DFT results

formula	space group	functional	elastic stiffness constant C33 [GPa]	elastic stiffness constant C44 [GPa]	Hill-averaged Poisson ratio	isotropic aggregate V_P [km s⁻¹]	S-wave velocity of the polycrystalline material [km s⁻¹]	θ_D from elastic constants [K]
Ni₂LaN₄	No. 88	PBEsol	346.1	36.06	0.427	5.137	1.837	277.8